First-principles data

MgFeGa (space group I4mm, no. 107)
functional: SevenNet-0 (machine-learned potential)
remark: not the ground state; without LO-TO splitting
highest zone-center phonon: 311 cm-1

CsYLuF7 (space group Amm2, no. 38)
functional: TPSS
remark: doubtful
hole mass (harmonic mean over directions): 5.861 m_e